{"compound": "spinel cadmium stannate", "system": "V_Sn^0 defect, 28-atom cell", "method": "LDA", "net spin moment of the cell [μB]": 4.002, "largest spin moment on one atom [μB]": 0.595}
{"compound": "RuIrCo", "space_group": "P3m1", "system": "(11-20) surface, 5.3 Å film", "method": "LDA", "net moment [μB per atom]": 0.4}
{"compound": "tetragonal LaRu2P2", "space_group": "I4/mmm, No. 139", "method": "PBEsol", "density of states within about 0.4 eV of the Fermi level [states/eV per atom]": 0.499}
{"compound": "orthorhombic BAl3As4", "space_group": "Amm2, No. 38", "system": "Ge_B defect, 1 in 4", "method": "PBE", "remark": "doubtful: it includes the strain energy of another functional's geometry", "substitution energy [eV]": -1.1}
{"compound": "tetragonal silver indium selenide", "system": "(110) facet, 12.9 Å film", "method": "PBEsol+D3(BJ)-ATM", "surface energy [J/m²]": 0.5}
{"compound": "stannite-type CZTSe", "method": "LDA", "calculated widest gap near the Fermi level [eV]": 0.476, "calculated gap between filled and empty levels [eV]": 0.000, "expt.": "Cu2ZnSnSe4 (I-4): band gap 1.05 eV (single crystal, electrolyte electroreflectance)"}
{"compound": "orthorhombic ZrBeSi", "space_group": "Cmcm, No. 63", "system": "Be_Si^0 defect, under +0.75% of biaxial strain in the (10-10) plane (on the ordered crystal's own axes), 24-atom cell, from the pure elements", "method": "PBEsol", "defect formation energy [eV]": 1.6}
{"compound": "cubic AgPb", "space_group": "Pm-3m, No. 221", "system": "(110) facet, 12.9 Å film", "method": "PBE", "density of states within about 0.2 eV of the Fermi level [states/eV per atom]": 0.407}
{"compound": "monoclinic TiMo3Ge8", "space_group": "Pm, No. 6", "method": "PBEsol", "volume [Å³ per atom]": 16}
{"compound": "wurtzite AlN", "space_group": "P63mc", "system": "(10-10) surface, 10.8 Å film", "method": "PBEsol+D3(BJ)", "remark": "doubtful: it includes the strain energy of another functional's geometry", "surface energy [J/m²]": 2.7}
{"compound": "WMoS3Se", "space_group": "P3m1", "system": "Sb substituting for Mo, 1 in 4", "method": "PBE", "largest spin moment on one atom [μB]": 0.282}
{"compound": "rhombohedral InScGa2O6", "space_group": "R3, No. 146", "system": "Ge_Sc defect, 1 in 4", "method": "PBEsol", "substitution energy [eV]": 6.3}
{"compound": "cubic ordered Al0.75In0.25N", "space_group": "Pm-3m, No. 221", "system": "C_N defect (next to 6 Al), 6.25% C", "method": "LDA", "calculated widest gap near the Fermi level [eV]": 2.249, "calculated gap between filled and empty levels [eV]": 0.000}
{"compound": "rhombohedral ordered PbSn0.5Si0.5O3", "space_group": "R-3, No. 148", "method": "SevenNet-0 (machine-learned potential)", "energy of formation [eV per atom]": -1.6}
{"compound": "1T-titanium diselenide", "space_group": "P-3m1, No. 164", "system": "atomically thin sheet, 1 layer", "method": "LDA", "cleavage energy [J/m²]": 0.3}
{"compound": "rock salt lanthanum phosphide", "space_group": "Fm-3m, No. 225", "system": "(001) facet, 9.1 Å film", "method": "WC", "calculated band gap [eV]": 0.0}
{"compound": "half-Heusler ScNiSb", "system": "Sc_i^0 defect, 24-atom cell, from the pure elements", "method": "LDA", "remark": "doubtful", "defect formation energy [eV]": 2.4}
{"compound": "beta-silicon nitride", "space_group": "P63/m, No. 176", "system": "(0001) facet, 5.9 Å film", "method": "WC", "electron affinity [eV]": 4.0, "expt.": "Si3N4 (amorphous): electron affinity 2.1 eV"}
{"compound": "rhombohedral ZrNb3C4", "space_group": "R-3m, No. 166", "system": "Sc_Nb defect (site 2 of 2), 1 in 12", "method": "PBE", "density of states within about 0.4 eV of the Fermi level [states/eV per atom]": 0.330}
{"compound": "orthorhombic PbGeO4", "space_group": "Pmn21, No. 31", "method": "LDA", "lattice constant a [Å]": 3.123, "lattice constant b [Å]": 9.566, "lattice constant c [Å]": 4.582}
{"compound": "ScSi2TaO8", "space_group": "I-4m2", "system": "neutral O vacancy (site 2 of 2), 36-atom cell", "method": "vdW-DF-cx", "calculated widest gap near the Fermi level [eV]": 1.790, "calculated gap between filled and empty levels [eV]": 1.790}
{"compound": "α-NaHg", "system": "(001) facet, 10.7 Å film", "method": "PBEsol", "calculated band gap [eV]": 0.0}
{"compound": "bcc Fe", "space_group": "Im-3m", "system": "(001) surface, 4.2 Å film", "method": "PBEsol", "net moment [μB per atom]": 2.9}
{"compound": "delafossite copper indium oxide", "system": "(10-10) facet, 3.9 Å film", "method": "PBEsol", "remark": "doubtful: it includes the strain energy of another functional's geometry", "surface energy [J/m²]": 1.3}